Computed values

Calculations on Mg8SSe7 (P3m1) ((0001) biaxial strain, ε = -1.5%) with SCAN+rVV10 yield a computed VBM–CBM gap of 3.3 eV.